Simulation summary

compound, space group, theory, hole conductivity effective mass (HSE06 bands) [m_e]
beryllium telluride, "F-43m, #216", "a thermal average over PBEsol's bands (fitted to HSE06's, with spin-orbit coupling)", 0.397